{"compound": "rutile TiO2", "system": "substitutional Tc impurity at the Ti site, charge -1, spin 1, about D2h symmetry, nucleus: O with 2 Ti at 1.94 to 1.95 Å and 1 Tc at 2.00 Å, 2.0 Å from the atom with the most spin, mean of 2 alike", "method": "PBEsol on HSE06 geometries", "isotropic ¹⁷O hyperfine coupling a [MHz]": 3.31, "axial ¹⁷O hyperfine coupling b (A∥ = a + 2b) [MHz]": 2.03, "quadrupole coupling eQVzz/h of ¹⁷O [MHz]": -2.15, "net spin on the atom (in its Voronoi cell) [electrons]": 0.073}
{"compound": "hydroxylated α-Al2O3(0001), with 15.3 bridging OH per nm²", "system": "surface Al atom (bonded to 6 O, and to Al of the adsorbate; 3.1 Å below the adsorbate-free surface's top heavy atom) beside the adsorbed product of the step O-H* + (O)2AlEt* → (O)3Al* + C2H6 (earlier: AlEt3 monomer binds at O-H and loses Et as C2H6, then the grafted group loses Et as C2H6 to another O-H), coverage 0.73 per nm²", "method": "PBEsol ΔSCF on r²SCAN+rVV10 geometries", "remark": "its lab check passed, but had no case like this; the product may have lower forms", "core-level Al 2p3/2 binding-energy shift (relative to the substrate's own line) [eV]": 0.10}
{"compound": "reaction O3* → O2* + O* on Rh(111) precovered with 1.3 hfac per nm²", "system": "1.57 nm² cell, hfac: hexafluoroacetylacetonate", "method": "RPBE//rev-vdW-DF2", "remark": "no saddle, as the path falls straight to the products; a reactant or product has no intact minimum", "energy of the proposed path's top above the separately adsorbed products [eV]": 2.29, "energy of the proposed path's top relative to the gas-phase reactant [eV]": -1.70}
{"compound": "gaseous BMe2(Me-amd)", "system": "name: (N,N'-dimethylacetamidinato)dimethylborane", "method": "CCSD(T)//ωB97X-D3(BJ)", "remark": "not checked against measurements", "vertical ionization energy [eV]": 8.09, "adiabatic ionization energy [eV]": 7.74}
{"compound": "gaseous Ir(Me-amd)(SiH3)2(CO)", "system": "Me-amd: N,N'-dimethylacetamidinate", "method": "ωB97X-D3(BJ)", "dipole moment [D]": 5.63}
{"compound": "Hf(CH3O)(MeCp)2 adsorbed on Si-terminated HfSi(210) (axes b < c < a)", "method": "rev-vdW-DF2", "C-O bond length within the adsorbate [Å]": 1.44}
{"compound": "Co", "space_group": "Fm-3m, cubic", "system": "under (111)[11-2] shear, all other stress components relaxed", "method": "RPBE", "remark": "past the first instability in PBEsol", "true shear stress (at 10.5% shear strain) [GPa]": 3.88, "true shear stress (at 12.2% shear strain) [GPa]": 3.97, "true shear stress (at 14% shear strain) [GPa]": 4.03, "true shear stress (at 15.8% shear strain) [GPa]": 3.94, "true shear stress (at 17.5% shear strain) [GPa]": 3.69}
{"compound": "Mg3CdTe4 (magnesium cadmium telluride)", "space_group": "P-43m, cubic", "system": "substitutional Bi impurity at the Te site, alloy with an ordered atomic arrangement", "method": "DD-RSH-CAM", "remark": "this method missed its lab check", "highest stable charge [e]": 3, "lowest stable charge [e]": -1}
{"compound": "amorphous indium gallium zinc oxide with an atomic ratio of In:Ga:Zn = 1:1:2", "system": "O atom (of a hydroxyl; neighbours Zn at 1.99 Å (which has 4 O), In at 2.27 Å (6 O), In at 2.36 Å (6 O); H at 0.967 Å; 0.97 Å from the defect) at interstitial H (charge +1; as a hydroxyl; nearest metals Zn at 2.4 Å, In at 2.6 Å, In at 2.7 Å, Zn at 2.9 Å and Zn at 3.0 Å), broadening of 1 eV, energy axis shifted so the ZnO peak matches experiment", "method": "r²SCAN with half a core hole", "remark": "such values missed their lab check; a learned potential made the glass", "onset of the O K-edge absorption (where the cross-section reaches 0.25 Mb) [eV]": 533.44, "centroid of the O K-edge absorption (over 528 to 548 eV) [eV]": 539.96, "peak energy of the O K-edge absorption (1st of 4 peaks) [eV]": 535.6, "peak energy of the O K-edge absorption (2nd of 4 peaks) [eV]": 540.0, "peak energy of the O K-edge absorption (3rd of 4 peaks) [eV]": 542.3, "peak energy of the O K-edge absorption (4th of 4 peaks) [eV]": 546.2}
{"compound": "amorphous indium gallium zinc oxide with an atomic ratio of In:Ga:Zn = 1:2:1", "system": "Zn atom (bonded to 4 O and 1 H; to 4 O without the defect; 1.94 Å from the defect) at an O vacancy with one H 3.9 Å away (charge -1; as H on metal; the missing O was bonded to 1 In and 2 Ga; the metals nearest to the vacant site are In at 1.4 Å, Ga at 1.7 Å, Zn at 2.2 Å, Ga at 2.8 Å and Zn at 3.6 Å)", "method": "r²SCAN", "remark": "such values missed their lab check; a learned potential made the glass; metals trap two of the electrons, and in HSE06 such forms are almost never as stable as charge +1", "quadrupole coupling C_Q of ⁶⁷Zn [MHz]": -5.6, "field-gradient asymmetry η": 0.36}
{"compound": "amorphous indium gallium zinc oxide with an atomic ratio of In:Ga:Zn = 2:1:1", "system": "O atom (neighbours Ga at 1.92 Å (which has 5 O), In at 2.06 Å (4 O), Zn at 2.07 Å (4 O), Zn at 2.08 Å (4 O); 3.68 Å from the defect) at an O vacancy holding one H (charge 0; as H on metal; the missing O was bonded to 3 In and 1 Zn; nearest metals In at 2.0 Å, In at 2.1 Å, In at 2.4 Å, Zn at 2.5 Å and Zn at 3.5 Å)", "method": "LAK on r²SCAN geometries", "remark": "not checked against measurements; a learned potential made the glass; it may ionize in a larger cell; this form is never the stable one in HSE06", "isotropic ¹⁷O hyperfine coupling [MHz]": -47.6, "principal ¹⁷O hyperfine value (smallest in size) [MHz]": -37.9, "principal ¹⁷O hyperfine value (middle in size) [MHz]": -38.2, "principal ¹⁷O hyperfine value (largest in size) [MHz]": -66.7}
{"compound": "GaAl3P4 (gallium aluminum phosphide)", "space_group": "P-43m, cubic", "system": "substitutional Zn impurity at the Al site, alloy with an ordered atomic arrangement", "method": "HSE", "distance from the Zn atom to its nearest neighbour, P (charge -1) [Å]": 2.37, "displacement of the Zn atom from the lattice site (charge -1) [Å]": 0.00}
{"compound": "gas-phase reaction CoCp2 + Si(OH)3(Si(OH)3) → Co(Si(OH)3)Cp + Si(OH)3(cyclo[CHCHCHCHCH])", "system": "second reactant: a molecular model of an oxygen vacancy, which is an Si-Si bond; surface modeled: silica", "method": "ωB97X-D3(BJ)", "remark": "another of the model's groups binds in the highest saddle, which may lie too low", "transition-state entropy at 298 K and 1 bar (relative to the separated reactants, doublet path, step 2 of 2) [J/(mol K)]": -220.7, "zero-point contribution to the transition-state enthalpy (relative to the separated reactants, doublet path, step 2 of 2) [kJ/mol]": 12.7}
{"compound": "Ge_Hf near the a-HfO2/a-SiO2 interface", "system": "0.1 Å into the amorphous HfO2 from interface 2, at a site bonded to 7 O, Fermi level at the VBM of amorphous HfO2, against Ge and hcp Hf", "method": "HSE", "remark": "one site in one model; includes a wider rearrangement of the stack; not converged with the cell's size; a hybrid's energy for a metal is a doubtful reference; not checked against measurements", "formation energy (charge -2) [eV]": 12.65}
{"compound": "monoclinic ZrO2", "space_group": "P21/c", "system": "Al on Zr's site next to Hf on Zr's site, charge 0, spin 1/2, about C1 symmetry, nucleus: Zr with 7 O at 2.05 to 2.32 Å, 2.32 Å from the atom with the most spin", "method": "DD-PBE0 on HSE06 geometries", "remark": "a lower, rearranged state exists", "quadrupole coupling eQVzz/h of ⁹¹Zr [MHz]": -38.1, "net spin on the atom (in its Voronoi cell) [electrons]": -0.011}
{"compound": "near-interface Al-O bond (regular, non-defective) in the Al2O3/In0.5Ga0.5As(001) stack with the cation-terminated substrate", "system": "1.3 Å into the amorphous Al2O3 from interface 1, the upper cation-terminated (001) face of In0.5Ga0.5As against Al2O3, total charge 0, reaction: among the atoms of Al-O + HCl, a step that breaks In-Cl, O-Al, Al-O and O-H and forms As-In, O-H, Al-O and Al-Cl", "method": "r²SCAN+rVV10", "remark": "one path at one site in one model; an end point may not be fully relaxed; not checked against measurements", "energy of the initial state relative to the neutral site alone and HCl in the gas [eV]": -1.02}